[HSE06@PBE] alpha-MoCl3 (space group C2/m), neutral Mo interstitial, 32-atom cell: theoretical gap between filled and empty levels = 0.930 eV, net spin moment of the cell = 0.000 μB, largest spin moment on one atom = 1.526 μB
[PBEsol] NbTi3O8 (space group Cmmm) (remark: doubtful: the average over energy may be far from the value at the Fermi level itself, and can even change the other way): density of states within about 0.4 eV of the Fermi level = 0.481 states/eV per atom